Computed values

1. La6SbTe3S2 in C2/m, (010) surface, 19.6 Å film: PBEsol average DOS within approximately ±0.2 eV of the Fermi level 0.592 states/eV per atom
2. hexagonal Cr2MoVN4(11-20) surface in P-6m2, No. 187, 6.9 Å slab: PBEsol (remark: doubtful) average DOS within approximately ±0.2 eV of the Fermi level 0.617 states/eV per atom, spin polarization around the Fermi energy 7.85 %, largest local magnetic moment (spin contribution) 1.329 Bohr magnetons
3. NiAuZn3 in P21/m, (010) surface, 5.5 Å film: r2SCAN (remark: doubtful) average DOS within approximately ±0.2 eV of the Fermi level 0.341 states/eV per atom
4. Au3Sb2 in Pbam, (010) surface, 4.2 Å film: HSE06 (remark: doubtful) average DOS within approximately ±0.2 eV of the Fermi level 0.277 states/eV per atom
5. NbPd3Zn2 in P4/mmm: HSEsol average DOS within approximately ±0.2 eV of the Fermi level 0.302 states/eV per atom
6. Ge2C in I41/amd, (110) surface, 11.0 Å film: r2SCAN average DOS within approximately ±0.2 eV of the Fermi level 0.254 states/eV per atom
7. MgNb2Rh3 in P4/mmm, (110) surface, 8.3 Å film: HSE06 average DOS within approximately ±0.2 eV of the Fermi level 0.551 states/eV per atom
8. tetragonal Co2ZnSi(110) surface in P4/mmm, No. 123, 7.6 Å slab: LDA average DOS within approximately ±0.2 eV of the Fermi level 0.831 states/eV per atom
9. L10 CoNi(110) surface, 3.4 Å slab: LDA average DOS within approximately ±0.2 eV of the Fermi level 1.536 states/eV per atom, spin polarization around the Fermi energy -76.58 %, largest local magnetic moment (spin contribution) 1.782 Bohr magnetons
10. tetragonal SrPt4Ga2(001) surface in P42/mnm, No. 136, 8.0 Å slab: r2SCAN+SOC (remark: doubtful) average DOS within approximately ±0.2 eV of the Fermi level 0.408 states/eV per atom
11. orthorhombic BaHg2(110) surface in Imma, No. 74, 4.3 Å slab: PBEsol (remark: doubtful) average DOS within approximately ±0.2 eV of the Fermi level 0.565 states/eV per atom
12. hexagonal TaNiCu(11-20) surface in P-6m2, No. 187, 10.3 Å slab: WC average DOS within approximately ±0.2 eV of the Fermi level 0.908 states/eV per atom
13. tetragonal BaInP in P4/nmm, No. 129: PBEsol average DOS within approximately ±0.2 eV of the Fermi level 0.282 states/eV per atom, arithmetic mean of the Voigt and Reuss shear moduli 17.83 GPa, isotropic Young's modulus in the Voigt–Reuss–Hill (VRH) scheme 45.63 GPa, stiffness matrix element C11 60.01 GPa, stiffness matrix element C12 32.09 GPa, stiffness matrix element C13 9.18 GPa
14. FeIrB, (100)-oriented slab, film thickness ~8 Å, plane indexed on the ordered lattice: PBEsol average DOS within approximately ±0.2 eV of the Fermi level 0.641 states/eV per atom, spin polarization around the Fermi energy -41.03 %, largest local magnetic moment (spin contribution) 2.708 Bohr magnetons
15. hexagonal TiPo in P63/mmc, No. 194: LDA average DOS within approximately ±0.2 eV of the Fermi level 0.818 states/eV per atom, avg. Fermi velocity v_F 1.977 10⁵ m/s
16. hexagonal Ru4Rh3Ni(11-20) surface in P-6m2, No. 187, 4.0 Å slab: PBEsol average DOS within approximately ±0.2 eV of the Fermi level 1.907 states/eV per atom, spin polarization around the Fermi energy -0.42 %, largest local magnetic moment (spin contribution) 0.658 Bohr magnetons